Calculated properties

Pr2Tl in Pmmn, (001) surface, ending in Tl over Pr / DFT-r2SCAN / direction-averaged surface stress (tensile positive): 1.1 N/m
Ba6Te3SeS2 in C2/m, Ba monovacancy, site 8j at 0.25 0.33 0.73, in the growth that favours it most / r2SCAN+rVV10 with HSE06 band edges / energy of formation for net charge -2 with the electron chemical potential at the VBM: 3.68 eV